Q: What does r2SCAN give for LaRhZn (space group Pnma)?
A: The shear modulus μ is 27.3 GPa, the Young's modulus is 74.2 GPa, the negative ratio of transverse to axial strain is 0.36, the density is 8.25 g/cm^3, the bulk modulus B is 86.7 GPa and the universal anisotropy is 0.44.

Q: What does r2SCAN give for LaMg4Cu (space group P-62m)?
A: The unscreened Drude plasma energy is 3.26 eV, the minimum unscreened plasma energy over polarizations is 2.32 eV, the energy of the lowest-lying plasmon is 11.25 eV, the Q_LSP (−ε′/ε″) at 633 nm is 0.70, the solar absorptivity of the opaque material is 33 % and the VLT (10 nm film) is 28 %.

Task: estimate the r2SCAN result for Sc4Ru2CuSn (space group R-3m).
Answer: imaginary dielectric function ε_2 (interband only) at 0.5 eV 74, imaginary dielectric function ε_2 (interband only) at 0.75 eV 45, imaginary dielectric function ε_2 (interband only) at 1 eV 37, imaginary dielectric function ε_2 (interband only) at 1.25 eV 24, imaginary dielectric function ε_2 (interband only) at 1.5 eV 15 and imaginary dielectric function ε_2 (interband only) at 2 eV 13

Task: estimate the r2SCAN+rVV10 result for RbNaTeBr6 (space group P312).
Answer: cell volume per atom 37.0 Å³/atom